First-principles data

ordered In0.25Ga0.75As0.5Sb0.5 (Pm, No. 6), -3% biaxial strain in the (001) plane, other dimensions held by DFT-PBEsol => nearest-neighbor distance averaged over all atoms 2.476 Å, minimum distance from Sb to its nearest neighbors 2.569 Å, longest Sb bond length in the first coordination shell 2.741 Å
ordered Ba0.5Sr0.5TiO3 (I4mm, No. 107), +5.4% shear strain between [100] and [001] by DFT-PBEsol (remark: doubtful: the cells may differ in a second way, such as a distortion that only some of them made, so their differences needn't come from the stated change) => nearest-neighbor distance averaged over all atoms 2.046 Å, minimum distance from Ba to its nearest neighbors 2.724 Å, longest Ba bond length in the first coordination shell 2.920 Å
IrPtGe2 (Pmn21, No. 31), +1.6% biaxial strain in the (001) plane, other dimensions held by DFT-r2SCAN => nearest-neighbor distance averaged over all atoms 2.487 Å, minimum distance from Ir to its nearest neighbors 2.501 Å, longest Ir bond length in the first coordination shell 3.144 Å
ScInGa2O6 (Cm), +2% biaxial strain in the (001) plane, other dimensions held by DFT-PBE => nearest-neighbor distance averaged over all atoms 1.971 Å, minimum distance from O to its nearest neighbors 1.922 Å, longest O bond length in the first coordination shell 2.288 Å
CoCuSn8 (C222, No. 21), on the lattice of CoAuSn8 by DFT-PBEsol => nearest-neighbor distance averaged over all atoms 2.696 Å, ⟨dNN⟩ (Cu site, 8-fold coordination) 2.807 Å
LiSr3IrO6 (R-3c, No. 167), +1% biaxial strain in the (0001) plane, other dimensions held by DFT-PBEsol => nearest-neighbor distance averaged over all atoms 2.144 Å, minimum distance from Li to its nearest neighbors 2.257 Å, longest Li bond length in the first coordination shell 2.257 Å
PbSnS2, 2D sheet, +1.5% biaxial strain in its plane by DFT-PBE => nearest-neighbor distance averaged over all atoms 2.635 Å, vertical height h between the lowest and highest atoms 2.793 Å, minimum distance from Sn to its nearest neighbors 2.605 Å, longest Sn bond length in the first coordination shell 2.773 Å
ordered Ga0.75Al0.25P0.25As0.75 (Cm, No. 8), +2.4% biaxial strain in the (010) plane, other dimensions held by DFT-r2SCAN => nearest-neighbor distance averaged over all atoms 2.447 Å, minimum distance from As to its nearest neighbors 2.465 Å, longest As bond length in the first coordination shell 2.523 Å
NaHSO4 (P21/c), +1.2% shear strain between [100] and [010] by DFT-r2SCAN => nearest-neighbor distance averaged over all atoms 1.449 Å, minimum distance from H to its nearest neighbors 1.003 Å, longest H bond length in the first coordination shell 1.004 Å
ZrTi2PtSi4 (Pm, No. 6), +3% uniaxial strain along [010], other dimensions held by DFT-PBE => nearest-neighbor distance averaged over all atoms 2.612 Å, minimum distance from Zr to its nearest neighbors 2.702 Å, longest Zr bond length in the first coordination shell 2.743 Å
LaYAl2O6 (R32, No. 155), +3.6% shear strain between [1-100] and [0001] by DFT-PBE => nearest-neighbor distance averaged over all atoms 1.999 Å, minimum distance from La to its nearest neighbors 2.408 Å, longest La bond length in the first coordination shell 2.486 Å
BeY3PS4 (P-43m, No. 215), -4.5% biaxial strain in the (001) plane, other dimensions held by DFT-PBE => nearest-neighbor distance averaged over all atoms 2.308 Å, minimum distance from S to its nearest neighbors 1.996 Å, longest S bond length in the first coordination shell 1.996 Å
ordered ZrNiGe0.25Si0.75 (Pm, No. 6), on the lattice of Ti4Ni4GeSi3 by DFT-PBEsol => nearest-neighbor distance averaged over all atoms 2.373 Å, mean distance between the Zr site and its first-shell neighbors 2.756 Å
LaY5Al2O12 (Cm), +1.12% shear strain between [001] and [010] by DFT-r2SCAN => nearest-neighbor distance averaged over all atoms 1.994 Å, minimum distance from Al to its nearest neighbors 1.760 Å, longest Al bond length in the first coordination shell 1.781 Å
FeClBr, 2D sheet by DFT-PBEsol => nearest-neighbor distance averaged over all atoms 2.480 Å, vertical height h between the lowest and highest atoms 2.887 Å, a-axis length 3.533 Å, ⟨dNN⟩ (Fe site, 6-fold coordination) 2.500 Å
Hf2Zr3MoN6 (Cm), -2.25% biaxial strain in the (100) plane, other dimensions held by DFT-PBE => nearest-neighbor distance averaged over all atoms 2.202 Å, minimum distance from Hf to its nearest neighbors 2.197 Å, longest Hf bond length in the first coordination shell 2.293 Å
Ge2OF2 (C2/m), -1.5% biaxial strain in the (001) plane, other dimensions held by r²SCAN+rVV10 (remark: doubtful: two programs disagree under rev-vdW-DF2) => nearest-neighbor distance averaged over all atoms 1.913 Å, longest Ge bond length in the first coordination shell 1.932 Å
brownmillerite Sr2In2O5 (Ima2), +1.6% uniaxial strain along [100], other dimensions held by DFT-r2SCAN => nearest-neighbor distance averaged over all atoms 2.177 Å, minimum distance from Sr to its nearest neighbors 2.506 Å, longest Sr bond length in the first coordination shell 2.823 Å
TiTaC2 (Pmmn, No. 59), +1.5% shear strain between [001] and [100] by DFT-r2SCAN => nearest-neighbor distance averaged over all atoms 2.167 Å, minimum distance from Ta to its nearest neighbors 2.176 Å, longest Ta bond length in the first coordination shell 2.242 Å
Cu2AuIn2 (P3m1, No. 156), +2% biaxial strain in the (10-10) plane, other dimensions held by DFT-PBEsol => nearest-neighbor distance averaged over all atoms 2.626 Å, minimum distance from In to its nearest neighbors 2.552 Å, longest In bond length in the first coordination shell 3.002 Å
ordered In0.5Sc0.25Al0.25N (Cm, No. 8), +2% uniaxial strain along [100], other dimensions held by DFT-r2SCAN => nearest-neighbor distance averaged over all atoms 2.024 Å, minimum distance from Sc to its nearest neighbors 2.063 Å, longest Sc bond length in the first coordination shell 2.182 Å
Li2ZnNbO4 (P-6m2, No. 187), on the lattice of Li2ZnVO4 by DFT-PBE => nearest-neighbor distance averaged over all atoms 1.919 Å, ⟨dNN⟩ (Nb site, 5-fold coordination) 1.944 Å
ordered ScIn0.5Ga0.5O3 (P-3m1, No. 164), +3% uniaxial strain along [11-20], other dimensions held by DFT-PBE => nearest-neighbor distance averaged over all atoms 2.088 Å, minimum distance from In to its nearest neighbors 2.230 Å, longest In bond length in the first coordination shell 2.276 Å
Ag3Cu3Sn2 (Pmm2, No. 25), +1.5% shear strain between [010] and [001] by DFT-PBE => nearest-neighbor distance averaged over all atoms 2.794 Å, minimum distance from Sn to its nearest neighbors 2.811 Å, longest Sn bond length in the first coordination shell 3.066 Å